DFT results

TASK run on SnPtS₂Se₂ in Cm, monoclinic, 2D form, 1 layer (remark: doubtful) finished: ionization potential (IP) = 5.7 eV